According to DFT-PBEsol, cubic MoC [Fm-3m] (at the lattice parameters of NbC) has a magnetic moment of 0.00 μB per atom.

At the DFT-PBEsol level, orthorhombic Ti7HfSi8 [Pmmm] (under uniaxial strain of -1.6% in the [010] direction) shows a lattice constant a of 3.664 Å, a lattice constant b of 7.492 Å, a lattice constant c of 8.414 Å, a density of 5.308 g/cm³, a mean distance to the nearest neighbour of 2.610 Å and a shortest distance from Si to its first shell of neighbours of 2.572 Å.

At the PET-OMAD-S+D3(BJ) (machine-learned potential) level, rhombohedral ScLiS2 [R-3m] ((0001) biaxial strain, ε∥ = -3%, ε⊥ = 0) (remark: without LO-TO splitting) shows a highest zone-center phonon of 404 cm⁻¹.

At the DFT (LDA) level, hexagonal HgSiN2 [P-6m2] shows a volume of 13.6 Å³ per atom.

At the DFT-r2SCAN level, a sheet of GaSbSTe2 (remark: doubtful) shows an ionization energy of 5.68 eV.

According to DFT-PBEsol, CSi3 [P3m1] has a density of states within about 0.2 eV of the Fermi level of 0.222 states/eV per atom and a mean Fermi velocity of 5.243 10⁵ m/s.

According to DFT (LDA), Sc3InAlN5 [R3m] (+2.4% biaxial strain in the (0001) plane) has a lattice constant a of 3.195 Å, a lattice constant c of 37.26 Å, a density of 5.243 g/cm³, a mean distance to the nearest neighbour of 2.206 Å, a shortest distance from N to its first shell of neighbours of 2.151 Å and a longest distance from N to its first shell of neighbours of 2.289 Å.

According to DFT-r2SCAN, triclinic Si6C4SnGe [P1] has a longest distance from Sn to its first shell of neighbours of 2.534 Å.